First-principles data

AgBi3S6 [No. 2], uniaxial [010] strain of -1.6% by r2SCAN => lowest optical phonon at the zone centre (negative if imaginary) 31.36 cm⁻¹
Mg3MoP4 [No. 31] by HSE06 => lowest optical phonon at the zone centre (negative if imaginary) 58.94 cm⁻¹
CaCdHf2O6 [Imm2] by MACE-MPA-0 (machine-learned potential) => lowest optical phonon at the zone centre (negative if imaginary) 60.17 cm⁻¹
MgCdGa4O8 [No. 216] by PBEsol => lowest optical phonon at the zone centre (negative if imaginary) 130.2 cm⁻¹, mean electronic relative permittivity 4.144, mean lattice thermal conductivity at 300 K 10.84 W/(m K), mean lattice thermal conductivity at 300 K with a single isotope of each element 10.97 W/(m K), long-wavelength refractive index (mean over directions) 2.036, birefringence (extraordinary less ordinary index) 0.000
Hg5Se3Te2 [R3m] by PBEsol => lowest optical phonon at the zone centre (negative if imaginary) 15.30 cm⁻¹
WMn2Pt [No. 123], uniaxial [110] strain of +0.8% by PBEsol => lowest optical phonon at the zone centre (negative if imaginary) 112.2 cm⁻¹
Ta2NbAsSb2 [No. 38] by HSE06 => lowest optical phonon at the zone centre (negative if imaginary) 101.0 cm⁻¹
palladium monogermanide [No. 198] by SevenNet-0 (machine-learned potential) => lowest optical phonon at the zone centre (negative if imaginary) 42.07 cm⁻¹